DFT results

With PET-OMat-S (machine-learned potential), we obtain for In2Ga2AlAs5 (space group I-4m2, no. 119) (+1.6% biaxial strain in the (001) plane, other dimensions held) an energy difference ΔE with respect to the unstrained lattice of 5.012 meV atom⁻¹ and an average in-plane stress (tensile positive) of 1.864 GPa.
In experiments on LiInSe2 (orthorhombic, Pna21), the electron mobility is 137 cm²/(V s). Calculations on LiInSe2 (space group R-3m, no. 166) with PBEsol on HSE06 bands + SOC yield an orientation-averaged electron mobility at 300 K of 73.97 cm²/(V s), a basal-plane electron mobility at 300 K of 79.29 cm²/(V s), an electron mobility along the c axis at 300 K of 63.33 cm²/(V s), a 300 K hole mobility μp, avg. over crystal directions of 12.57 cm²/(V s), a μh (⊥ c, 300 K) of 15.91 cm²/(V s) and a μh,c (300 K) of 5.894 cm²/(V s).
With DFT (r2SCAN), we obtain for RhAl3S6 (space group R-3, no. 148) (+1.6% uniaxial strain along [0001]) (remark: without LO-TO splitting) a top zone-centre optical mode of 395 cm-1.
With RS-DDH, we obtain for Al5P4Sb (space group Cm) (on the lattice of Ga5P4Sb) a calculated min. direct gap of 1.451 eV.
With DFT-PBEsol, we obtain for AuInSe2 (space group R-3m, no. 166) an average DOS within approximately ±0.2 eV of the Fermi level of 0.109 states/eV per atom.
When unstrained SrTiO3 (Pm-3m) is measured, the band gap is 3.2 eV (bulk). With RS-DDH, we obtain for cubic SrTiO3 (space group Pm-3m) (+2.25% shear strain between [110] and [001]) a calculated Eg of 3.41 eV.
Calculations on Ir2InGa (space group P4/mmm, no. 123) with hybrid DFT (HSE06) (remark: without LO-TO splitting) yield a top zone-centre optical mode of 235 cm-1.
Calculations on Mg3CdHg2Te6 (space group C2/m, no. 12) with hybrid DFT (HSE06) yield a mean atomic volume of 36.1 Å^3/atom.
Calculations on GaBr2I (space group P-1, no. 2) (at 2 GPa) with DD-r2SCANH yield a calculated min. direct gap of 4.755 eV.
With PET-OMAD-S (machine-learned potential), we obtain for NbW2Mo (space group F-43m) (remark: without LO-TO splitting) a top zone-centre optical mode of 238 cm-1.
With DFT-PBEsol, we obtain for HfNi2Cu (space group P4/mmm, no. 123) a bulk modulus K of 178 GPa.
Calculations on Y4Ti4Sn3Ge (space group I4mm, no. 107) with PET-OMat-S (machine-learned potential) yield a C44 of 38.85 GPa, a ν (Hill average) of 0.287, a longitudinal wave velocity of the polycrystalline aggregate of 4.640 km/s, a polycrystalline shear wave velocity of 2.537 km/s and a Debye temperature derived from elastic moduli of 294.2 K.
With PET-OMAD-S (machine-learned potential), we obtain for β-Mg2Si (+2.4% uniaxial strain along [001], other dimensions held) a lowest zone-center optical phonon frequency (negative if imaginary) of 234.6 cm-1.
With PET-MAD-S 1.6+D3(BJ) (machine-learned potential), we obtain for GaAlAsSb (space group Pmc2_1, no. 26) (+1% biaxial strain in the (100) plane, other dimensions held) (remark: without LO-TO splitting) a top zone-centre optical mode of 352 cm-1.
Calculations on AgAu5TaNbS8 (space group P-4m2, no. 115) with r2SCAN-L yield an effective mass of electrons of 0.29 m0.
With MACE-MPA-0 (machine-learned potential), we obtain for Ag2ScBSe4 (space group I-4, no. 82) a C44 of 12.07 GPa, a ν (Hill average) of 0.399, a longitudinal wave velocity of the polycrystalline aggregate of 3.678 km/s, a polycrystalline shear wave velocity of 1.510 km/s and a Debye temperature derived from elastic moduli of 176.6 K.